Calculated properties

We ran SevenNet-l3i5 (machine-learned potential) on SnSi3C4 in Amm2 and found that its softest optical mode frequency at q = 0 (negative if unstable) is 150.9 cm⁻¹.
When a two-dimensional crystal of LaI2 is calculated with PBE, the softest optical mode frequency at q = 0 (negative if unstable) is 62.49 cm⁻¹.
When Ti3Sn in Fm-3m is calculated with PBEsol, the softest optical mode frequency at q = 0 (negative if unstable) is 159.5 cm⁻¹.
We ran PBEsol on Cu3Au-type Pt3Zn (fixed Pt3Ag cell) and found that its softest optical mode frequency at q = 0 (negative if unstable) is 98.25 cm⁻¹.
When a two-dimensional crystal of ZrNCl (-0.75% in-plane uniaxial strain perpendicular to the shortest lattice vector) is calculated with r²SCAN, the softest optical mode frequency at q = 0 (negative if unstable) is 119.4 cm⁻¹.
When a two-dimensional crystal of CdTiCl6 (biaxial strain ε∥ = +1.6%) is calculated with PET-OMat-S (machine-learned potential), the softest optical mode frequency at q = 0 (negative if unstable) is 35.19 cm⁻¹.
We ran MACE-MPA-0 (machine-learned potential) on AlTaO4 in Pbcn (+1.6% biaxial strain in the (010) plane, other dimensions held) and found that its softest optical mode frequency at q = 0 (negative if unstable) is 72.54 cm⁻¹.
When calcite-type CrBO3 is calculated with PBEsol, the softest optical mode frequency at q = 0 (negative if unstable) is 265.1 cm⁻¹.